Calculated properties

- LaAuSnS (R-3m): r2SCAN+rVV10 principal EFG component Vzz at the S site -0.34 ×10²¹ V/m², quadrupole asymmetry parameter for sulfur 0.00, S quadrupolar coupling magnitude 0.575 MHz, highest ν_NQR(S) 0.288 MHz
- monoclinic Sr4Bi4Mn2Nb4O23 (C2/m): r2SCAN+U principal EFG component Vzz at the Sr site 2.81 ×10²¹ V/m², quadrupole asymmetry parameter for strontium 0.58, Sr quadrupolar coupling magnitude 20.7 MHz, highest ν_NQR(Sr) 3.35 MHz, principal EFG component Vzz at the Bi site -39.8 ×10²¹ V/m², quadrupole asymmetry parameter for bismuth 0.24
- Sr2Mg4AgAu3 (P-4m2): r²SCAN principal EFG component Vzz at the Sr site 1.18 ×10²¹ V/m², quadrupole asymmetry parameter for strontium 0.18, Sr quadrupolar coupling magnitude 8.72 MHz, highest ν_NQR(Sr) 1.45 MHz, principal EFG component Vzz at the Ag site 4.35 ×10²¹ V/m², quadrupole asymmetry parameter for silver 0.00
- tetragonal Co2RuInN (P4/mmm): r²SCAN principal EFG component Vzz at the N site -1.01 ×10²¹ V/m², quadrupole asymmetry parameter for nitrogen 0.00, N quadrupolar coupling magnitude 0.498 MHz, highest ν_NQR(N) 0.373 MHz